bare, unpassivated (100) TiN, surface Ti atom (bonded to 5 N, and to N of the adsorbate; level with the adsorbate-free surface's top heavy atom; one of 3 alike) beside intact adsorbed Ta(NMe2)5, at a coverage of 0.86/nm² / r2SCAN ΔSCF on r2SCAN+rVV10 geometries (remark: its lab check passed, but had no case like this; its calibration, in a metal, may not carry over) / Ti 2p3/2 core-electron binding energy (CEBE) from E_F on a scale anchored to one measured line 454.92 eV